rev-vdW-DF2 run on Ge4S3SeTe4 (P3m1) finished: N(E) within ~0.4 eV of EF = 0.619 states/eV per atom
r2SCAN run on Pd4SiGe3 (P21/m) finished: N(E) within ~0.4 eV of EF = 0.267 states/eV per atom
r²SCAN+D3(BJ) run on Pt4Se7Te (Cm), -2.4% biaxial strain in the (001) plane, other dimensions held finished: N(E) within ~0.4 eV of EF = 0.258 states/eV per atom, E_strain = 11.53 meV atom⁻¹, average in-plane stress (tensile positive) = -3.756 GPa
PBE run on NaYPd10 (P6/mmm), -1.6% uniaxial strain along [0001] finished: N(E) within ~0.4 eV of EF = 0.809 states/eV per atom
LDA run on TaMoPt2Se8 (P-6m2), +1.6% uniaxial strain along [1-100] finished: N(E) within ~0.4 eV of EF = 0.551 states/eV per atom
PBE+D3(BJ) run on Ga3B3N5As (P3m1), -1.6% biaxial strain in the (0001) plane (remark: doubtful) finished: N(E) within ~0.4 eV of EF = 0.115 states/eV per atom
revTPSS run on ZrNbN2 (Fd-3m) finished: N(E) within ~0.4 eV of EF = 0.360 states/eV per atom
PBEsol run on PbSiGe2 (P-4m2), P222 order finished: N(E) within ~0.4 eV of EF = 0.136 states/eV per atom, E − E(P-4m2 ordering) = 0.000 meV atom⁻¹
PBEsol run on Pt5Se4 (P21/c), -4.5% biaxial strain in the (001) plane finished: N(E) within ~0.4 eV of EF = 0.299 states/eV per atom, E_strain = 62.91 meV atom⁻¹, average in-plane stress (tensile positive) = -12.92 GPa
PBEsol run on La3FeAl2O9 (Cmmm) finished: N(E) within ~0.4 eV of EF = 0.212 states/eV per atom, electron spin polarization in an energy window around EF = -78.67 %, largest local spin magnetic moment μ_spin = 1.163 μ_B
PBEsol run on V2RhCoGe2 (Pmn21) finished: N(E) within ~0.4 eV of EF = 0.936 states/eV per atom
WC run on TaMo5N6 (C2/m) finished: N(E) within ~0.4 eV of EF = 0.433 states/eV per atom